Calculated properties

crystal & symmetry & expt. & theory & calculated VBM–CBM gap [eV] \\
\hline
hexagonal Zn3Cu & P6_3/mmc & - & DFT (r2SCAN) & 0.0 \\
tetragonal AlGaAg2S4 & I-4 & - & HSEsol & 2.6 \\
rhombohedral InGeSe & R-3m & - & hybrid DFT (HSE06) & 0.8 \\
tetragonal ZnGdSbO & P4/nmm & - & hybrid DFT (HSE06) & 1.0 \\
tetragonal TlInSe2 & I4/mcm & band gap 1.1 eV & G0W0 with spin-orbit coupling & 1.4 \\
orthorhombic IrRh2 & Cmcm & - & DFT (r2SCAN) & 0.0 \\
tetragonal hafnium germanate (HfGeO4) & I4_1/a & - & DD-r2SCANH with spin-orbit coupling & 7.2 \\
orthorhombic dititanium carbide (Ti2C) & Pnma & - & DFT (r2SCAN) & 0.0 \\